DFT results

DFT (r2SCAN) predicts that the silver sodium indium bromide Ag2NaInBr4 (No. 10) (remark: without LO-TO splitting) has a maximum zone-center phonon frequency (no LO-TO splitting) of 129 cm^-1. rMS-RPBEl gives the calcium copper phosphide CaCuP (No. 194) a heat of formation of -0.83 eV atom⁻¹. r2SCAN+rVV10 predicts that Pb4HgS2Se3 (No. 160) has a cell volume per atom of 34.3 A^3/atom. DFT (PBEsol) predicts that intermetallic MgIrZn (No. 38) (remark: without LO-TO splitting) has a maximum zone-center phonon frequency (no LO-TO splitting) of 341 cm^-1.